First-principles data

* TlRbO (P4/nmm), Cl-for-O substitution, 1/8 substitution: rSCAN (remark: doubtful: the moment doesn't fit the electron count, so bands are partly filled on this k-mesh) net spin moment of the cell 0.527 μB, largest spin moment on one atom 0.036 μB
* NbW₂VS₈ (Pmm2), Cl-for-S substitution (site 3 of 4), 1/16 substitution: hybrid DFT (HSE06) (remark: doubtful) net spin moment of the cell 3.014 μB, largest spin moment on one atom 1.269 μB
* LaSi₂NbO₈ (I4̄m2), Fe-for-Si substitution (site 1 of 2), 1/8 substitution: DFT (PBEsol) net spin moment of the cell 2 μB, largest spin moment on one atom 1.444 μB
* InGaAl2N4 (P-42m), neutral In vacancy, 32-atom cell: DFT (r2SCAN) net spin moment of the cell 3 μB, largest spin moment on one atom 0.511 μB
* GeSi₂N₄ (Cc), Al-for-Ge substitution, 1/4 substitution: DFT (PBE) (remark: doubtful) net spin moment of the cell 0.388 μB, largest spin moment on one atom 0.072 μB
* In₃P₂As (Pmm2), neutral In vacancy (site 1 of 4), calculated in a cell of 24 atoms: DFT (r2SCAN) (remark: doubtful: the moment doesn't fit the electron count, so bands are partly filled on this k-mesh) net spin moment of the cell 0.889 μB, largest spin moment on one atom 0.151 μB
* HfTiO4 (C2), F substituting for O (next to 1 Hf and 2 Ti), 5% F: DFT (PBEsol) (remark: doubtful) net spin moment of the cell 0.121 μB, largest spin moment on one atom 0.020 μB
* BiSb₃Te₆, neutral Sb on the Te site (site 4 of 6) in a sheet, calculated in a cell of 20 atoms: SCAN (remark: doubtful) net spin moment of the cell 0.318 μB, largest spin moment on one atom 0.031 μB